Computed values

formula & symmetry & case & functional & WF [eV] \\
\hline
tetragonal Gd2Au2Sn & P4/mbm & (110) surface plane, terminated by 2 Sn over Gd & r2SCAN meta-GGA & 4.38 \\
Cr2ZrTaO8 & Cmmm & (110) surface, ending in 2 O over ZrTa & r2SCAN meta-GGA & 6.28 \\
tetragonal YCoGa5 & P4/mmm & (101) surface plane, terminated by Ga over Ga and CoGa & r2SCAN meta-GGA & 4.53 \\
trigonal La2Pd3AuSn2 & P3m1 & (10-10) surface plane, terminated by half a layer of Sn over LaPdAu & r2SCAN meta-GGA & 4.13 \\